DFT results

When rutile TiO2 [P42/mnm] is calculated with Buckingham (force field), the softest optical mode frequency at q = 0 (negative if unstable) is 144.4 cm^-1.
We ran PBE+D3(BJ) on Ga4SeS3 [P3m1] and found that its softest optical mode frequency at q = 0 (negative if unstable) is 21.01 cm^-1, its average electronic part of the relative permittivity is 6.846 and its directionally averaged long-wavelength refractive index is 2.616.
We ran GGA-PBEsol on a sheet of Sb4S3SeTe2 (+4% uniaxial strain along a shortest lattice vector) and found that its softest optical mode frequency at q = 0 (negative if unstable) is -35.09 cm^-1.
When Ti2InC [P63/mmc] (at 9 GPa) is calculated with GGA-PBEsol, the softest optical mode frequency at q = 0 (negative if unstable) is 75.16 cm^-1.
We ran GGA-PBE on RuNi [P4/mmm] and found that its softest optical mode frequency at q = 0 (negative if unstable) is 183.3 cm^-1.
When LiBr2F [P4/mmm] is calculated with WC, the softest optical mode frequency at q = 0 (negative if unstable) is -188.2 cm^-1.
When rutile SnO2 is calculated with MACE-MPA-0 (machine-learned potential), the softest optical mode frequency at q = 0 (negative if unstable) is 112.5 cm^-1.
When FeNi3CuAl3 [P4mm] is calculated with PET-OMat-S (machine-learned potential), the softest optical mode frequency at q = 0 (negative if unstable) is 116.8 cm^-1.
We ran PET-OMat-S (machine-learned potential) on rock-salt PbS (+0.75% uniaxial strain along [001]) and found that its softest optical mode frequency at q = 0 (negative if unstable) is 12.16 cm^-1.
When Ti2VWSi8 [C222] is calculated with PET-MAD-S 1.6 (machine-learned potential), the softest optical mode frequency at q = 0 (negative if unstable) is 158.7 cm^-1.
We ran PBE+D3(BJ) on BiTeCl [P63mc] (+1.5% biaxial strain in the (0001) plane) and found that its softest optical mode frequency at q = 0 (negative if unstable) is 20.03 cm^-1.
When a sheet of BiSbTe3 (+0.8% biaxial strain in its plane) is calculated with PET-OMAD-S (machine-learned potential), the softest optical mode frequency at q = 0 (negative if unstable) is 41.13 cm^-1.
We ran SevenNet-0 (machine-learned potential) on Ba3Y2O5F2 [I4/mmm] and found that its softest optical mode frequency at q = 0 (negative if unstable) is -54.44 cm^-1.
When a sheet of MgB2H8 is calculated with PET-OMat-S (machine-learned potential), the softest optical mode frequency at q = 0 (negative if unstable) is -410.2 cm^-1.
When NaBi [P4/mmm] (at 0.5 GPa) is calculated with CHGNet 0.3.0 (machine-learned potential), the softest optical mode frequency at q = 0 (negative if unstable) is 72.93 cm^-1.
We ran GGA-PBE on Pb2SnTiO6 [P4/mmm] and found that its softest optical mode frequency at q = 0 (negative if unstable) is -205.5 cm^-1 and its average electronic part of the relative permittivity is 7.157.